We ran detailed balance with unit sticking on rev-vdW-DF2 on adsorbed Mo(CO)6 on Mo(110) (remark: this method missed its lab check on binding energies) and found that its log10 of the desorption rate constant in s⁻¹ at 200 °C is -30.9, its log10 of the desorption rate constant in s⁻¹ at 300 °C is -22.1 and its log10 of the desorption rate constant in s⁻¹ at 400 °C is -16.0.

When Rh(CH2CHCHCH2)Cp adsorbed on Rh(111) is calculated with detailed balance with unit sticking on r²SCAN+rVV10//rev-vdW-DF2 (remark: the same calculation in rev-vdW-DF2 missed its lab check on binding energies; some starts fell apart, so it may be short-lived; the slab's lower magnetic state isn't used), the log10 of the desorption rate constant in s⁻¹ at 200 °C is -17.4, the log10 of the desorption rate constant in s⁻¹ at 300 °C is -11.3 and the log10 of the desorption rate constant in s⁻¹ at 400 °C is -7.1.

When CH3CCH adsorbed on Ru(10-11) is calculated with detailed balance with unit sticking on optB88-vdW//rev-vdW-DF2 (remark: the same calculation in rev-vdW-DF2 missed its lab check on binding energies), the log10 of the desorption rate constant in s⁻¹ at 200 °C is -15.7, the log10 of the desorption rate constant in s⁻¹ at 300 °C is -10.0 and the log10 of the desorption rate constant in s⁻¹ at 400 °C is -6.0.

We ran detailed balance with unit sticking on rev-vdW-DF2 on SiCl3N(CH3)2 adsorbed on the (110) facet of tetragonal-phase MoSi2 terminated by molybdenum and silicon (remark: this method missed its lab check on binding energies) and found that its log10 of the desorption rate constant in s⁻¹ at 200 °C is 0.7, its log10 of the desorption rate constant in s⁻¹ at 300 °C is 3.7 and its log10 of the desorption rate constant in s⁻¹ at 400 °C is 5.8.

We ran detailed balance with unit sticking on optB88-vdW//rev-vdW-DF2 on tmeda adsorbed on Al/Co-terminated CoAl(110) (tmeda: tetramethylethylenediamine) (remark: the same calculation in rev-vdW-DF2 missed its lab check on binding energies) and found that its log10 of the desorption rate constant in s⁻¹ at 200 °C is 3.8, its log10 of the desorption rate constant in s⁻¹ at 300 °C is 6.4 and its log10 of the desorption rate constant in s⁻¹ at 400 °C is 8.1.

When TiCl3 on a C54 TiSi2(131) surface terminated by both Si and Ti atoms (indexed with a < b < c) is calculated with detailed balance with unit sticking on RPBE//rev-vdW-DF2 (remark: the same calculation in rev-vdW-DF2 missed its lab check on binding energies), the log10 of the desorption rate constant in s⁻¹ at 200 °C is -14.9, the log10 of the desorption rate constant in s⁻¹ at 300 °C is -9.2 and the log10 of the desorption rate constant in s⁻¹ at 400 °C is -5.3.

When H2O adsorbed on Ni-terminated δ-Ni2Si(100) (axes b < a < c) is calculated with detailed balance with unit sticking on r²SCAN+rVV10//rev-vdW-DF2 (remark: the same calculation in rev-vdW-DF2 missed its lab check on binding energies), the log10 of the desorption rate constant in s⁻¹ at 200 °C is 6.9, the log10 of the desorption rate constant in s⁻¹ at 300 °C is 8.2 and the log10 of the desorption rate constant in s⁻¹ at 400 °C is 9.1.

We ran detailed balance with unit sticking on optB88-vdW//rev-vdW-DF2 on CH3C(CH2)CH3 adsorbed on Al-terminated θ-CuAl2(001) (remark: the same calculation in rev-vdW-DF2 missed its lab check on binding energies) and found that its log10 of the desorption rate constant in s⁻¹ at 200 °C is 6.8, its log10 of the desorption rate constant in s⁻¹ at 300 °C is 8.6 and its log10 of the desorption rate constant in s⁻¹ at 400 °C is 9.9.

We ran detailed balance with unit sticking on RPBE//rev-vdW-DF2 on adsorbed SiCl2 on Ir(111) (remark: the same calculation in rev-vdW-DF2 missed its lab check on binding energies) and found that its log10 of the desorption rate constant in s⁻¹ at 200 °C is -9.9, its log10 of the desorption rate constant in s⁻¹ at 300 °C is -5.2 and its log10 of the desorption rate constant in s⁻¹ at 400 °C is -1.9.

When WO2Cl2 on Si-terminated tetragonal WSi2(112) is calculated with detailed balance with unit sticking on r²SCAN+rVV10//rev-vdW-DF2 (remark: the same calculation in rev-vdW-DF2 missed its lab check on binding energies), the log10 of the desorption rate constant in s⁻¹ at 200 °C is -16.5, the log10 of the desorption rate constant in s⁻¹ at 300 °C is -10.5 and the log10 of the desorption rate constant in s⁻¹ at 400 °C is -6.3.

We ran detailed balance with unit sticking on optB88-vdW//rev-vdW-DF2 on AlH2Cl on Al-terminated Al3Ta(110) (remark: the same calculation in rev-vdW-DF2 missed its lab check on binding energies) and found that its log10 of the desorption rate constant in s⁻¹ at 200 °C is -4.0, its log10 of the desorption rate constant in s⁻¹ at 300 °C is -0.4 and its log10 of the desorption rate constant in s⁻¹ at 400 °C is 2.2.

When Si2H6 adsorbed on Ni/Si-terminated NiSi(010) (axes b < a < c) is calculated with detailed balance with unit sticking on rev-vdW-DF2 (remark: this method missed its lab check on binding energies), the log10 of the desorption rate constant in s⁻¹ at 200 °C is 6.5, the log10 of the desorption rate constant in s⁻¹ at 300 °C is 8.2 and the log10 of the desorption rate constant in s⁻¹ at 400 °C is 9.4.

When adsorbed BH3 on Cu(111) is calculated with detailed balance with unit sticking on rev-vdW-DF2 (remark: this method missed its lab check on binding energies), the log10 of the desorption rate constant in s⁻¹ at 200 °C is 1.4, the log10 of the desorption rate constant in s⁻¹ at 300 °C is 4.0 and the log10 of the desorption rate constant in s⁻¹ at 400 °C is 5.8.

When SiI3OC(CH3)(CHC(CH3)(O)) adsorbate on the Si-terminated (111) surface of NiSi2 is calculated with detailed balance with unit sticking on rev-vdW-DF2 (remark: this method missed its lab check on binding energies; a lower, chelated state may have been missed), the log10 of the desorption rate constant in s⁻¹ at 200 °C is -0.3, the log10 of the desorption rate constant in s⁻¹ at 300 °C is 3.2 and the log10 of the desorption rate constant in s⁻¹ at 400 °C is 5.7.

We ran detailed balance with unit sticking on optB88-vdW//rev-vdW-DF2 on Al(C2H5)I2 adsorbed on Al/Sc-terminated Al3Sc(111) (remark: the same calculation in rev-vdW-DF2 missed its lab check on binding energies; some starts fell apart, so it may be short-lived) and found that its log10 of the desorption rate constant in s⁻¹ at 200 °C is -6.9, its log10 of the desorption rate constant in s⁻¹ at 300 °C is -2.6 and its log10 of the desorption rate constant in s⁻¹ at 400 °C is 0.3.

We ran detailed balance with unit sticking on RPBE//rev-vdW-DF2 on SiH3N(CH3)2/CoSi(100) with mixed Co/Si termination (remark: the same calculation in rev-vdW-DF2 missed its lab check on binding energies; some starts fell apart, so it may be short-lived) and found that its log10 of the desorption rate constant in s⁻¹ at 200 °C is 10.5, its log10 of the desorption rate constant in s⁻¹ at 300 °C is 11.8 and its log10 of the desorption rate constant in s⁻¹ at 400 °C is 12.7.